Simulation summary

With the free ion's multiplets, we obtain for Dy5BS4 (space group I4/m) a theoretical free-ion effective moment per f ion at 300 K of 10.6 μ_B.